Simulation summary

According to PET-OMat-S (machine-learned potential), the (101) surface of Ta4PtNi in P4/mcc (7.8 Å film) has an E_surf of 2.46 J m⁻².
At the PET-OMat-S (machine-learned potential) level, a tetragonal MgRh2Zn2(100) slab in P4/mbm (13.8 Å thick layer) shows an E_surf of 1.36 J m⁻².
At the DFT (r2SCAN) level, a neutral vacant Se site (site 2 of 4) in monoclinic HfZr2TaSe8 in C2/m (relative to the pure elements, supercell of 24 atoms) (remark: doubtful: it includes the strain energy of another functional's geometry) shows a formation energy of 3.61 eV.
According to MACE-MPA-0+D3(BJ) (machine-learned potential), H substituting for O in AgNCO in P21/m (1 in 8) (remark: doubtful: it relaxed to a cell whose proportions differ from the given one's by over 8%) has a substitution energy of 0.25 eV.
According to DFT (PBEsol), monoclinic NaLiH6Si4O12 in Cc has an average high-frequency dielectric constant of 2.444 and a directionally averaged long-wavelength refractive index of 1.563.
At the hybrid DFT (HSE06) level, rhombohedral InAsF6 in R-3 shows a theoretical energy band gap of 5.25 eV.
At the hybrid DFT (HSE06) level, a tetragonal Ca4Ir(001) slab in I4_1/amd (4.0 Å thick layer) shows a theoretical energy band gap of 0.00 eV.
At the DFT (PBEsol) level, the (110) surface of TaNiGa in I4mm (12.1 Å film) shows an E_surf of 2.07 J m⁻².
According to HSE06+D3(BJ), a 2D form of monoclinic Zr2TaSe6 in C2/m (1-layer) (remark: doubtful: it includes the strain energy of another functional's geometry) has a formation energy per atom of -1.12 eV/atom.
According to DFT (PBEsol), Ba2YS3 in C2/m has a theoretical energy band gap of 0.00 eV.
At the hybrid DFT (HSE06) level, a tetragonal HfAlC2(110) slab in P4/mmm (13.5 Å thick layer) shows a work function Φ of 4.48 eV.
At the DFT (PBEsol) level, trigonal Ba3Rh2BiO9 in P-3m1 shows a largest on-site spin moment of 0.774 μ_B.
At the DFT (r2SCAN) level, tetragonal Ga8Sn in I4/mmm shows an electronic DOS in a window of about ±0.2 eV centered on the Fermi energy of 0.367 states/eV per atom.
According to DD-r²SCANH, Co replacing Zn in zinc-blende ZnS (Co doping level: 6.25%) has a cell spin magnetic moment of 3 μ_B and a largest on-site spin moment of 2.614 μ_B.
According to r²SCAN+rVV10, a neutral Co vacancy in TiCoAl4 in Amm2 (36-atom cell, from the pure elements) has a formation energy of 1.31 eV.
According to PET-OMat-S (machine-learned potential), a neutral Ti-on-Pt antisite (13-fold site) in TiPt2CuAl2 in P2/m (36-atom cell, from the pure elements) has a formation energy of 0.39 eV.
According to PBEsol+DMFT, triclinic W4Mo4CoNi in P1 has a maximum PM-phase persistent d-shell moment of 0.954 μ_B, a maximum equal-time d-shell moment of 1.738 μ_B and a quasiparticle mass enhancement of 1.597.
According to SCAN+rVV10, an orthorhombic Rb2AgNbSe4(100) slab in Fddd (7.5 Å thick layer) (remark: doubtful: it includes the strain energy of another functional's geometry) has an E_surf of 1.00 J m⁻².
According to DFT (PBEsol), Fe replacing Si (site 2 of 3) in HP2-SiS2 (1 out of 12) has an a-axis lattice constant of 7.334 Å, a unit-cell edge length b of 7.553 Å, a lattice parameter c of 14.66 Å, an average nearest-neighbor distance at the 4-coordinate dopant site of 2.122 Å and a lattice volume change on a per-atom basis of 0.120 %.
According to TASK, SnPtS2Se2 in Cm has a theoretical minimum vertical band gap of 1.673 eV.
At the DFT (PBEsol) level, Cl substituting for Se (site 2 of 3) in β-Ga2Se3 in Cc (1 in 30) (remark: doubtful) shows a substitution energy of 0.79 eV.
At the MACE-MPA-0 (machine-learned potential) level, a neutral vacant Y site in rhombohedral YInSe2 in R3m (relative to the pure elements, supercell of 28 atoms) shows a formation energy of 4.09 eV.
At the DFT (r2SCAN) level, Sc replacing Zr in cubic ZrZn3 in Pm-3m (1 out of 8) shows an electronic DOS in a window of about ±0.4 eV centered on the Fermi energy of 0.614 states/eV per atom.
According to HISS+SOC, a (100) film of BaCaZn (about 14 Å thick (on the ordered crystal's own axes), with Cd for the outermost Ca) has a theoretical energy band gap of 0.00 eV.
At the GAM level, tetragonal CaIn2S4 in I422 shows a direction-averaged hole mass mh (harmonic mean) of 0.865 m_e.
According to MACE-MPA-0 (machine-learned potential), cubic ZrScAl6 in Fm-3m has a cell volume per atom of 17.3 Å^3/atom.
At the hybrid DFT (HSE06) level, a neutral Al vacancy in IrCuAl2 in Fm-3m (32-atom cell) shows an electronic DOS in a window of about ±0.4 eV centered on the Fermi energy of 0.297 states/eV per atom.
At the hybrid DFT (HSE06) level, a monoclinic Ru2Rh3Pt4(100) slab in C2/m (10.9 Å thick layer) (remark: doubtful: it includes the strain energy of another functional's geometry) shows an E_surf of 2.98 J m⁻².
According to hybrid DFT (HSE06), monoclinic Co4Ni4Cu5Ru in Pm has a net magnetization of 0.81 μ_B/atom.
At the PET-MAD-S 1.6 (machine-learned potential) level, cubic Ba3RaTe4 in Pm-3m shows a cell volume per atom of 44.7 Å^3/atom.
According to LDA+U, monoclinic K2CoF2Br2 in C2/m has a largest on-site spin moment of 2.660 μ_B.
At the BEEF-vdW level, a 2D form of orthorhombic WVS4 in Pmma (1-layer) shows a formation energy per atom of -0.81 eV/atom.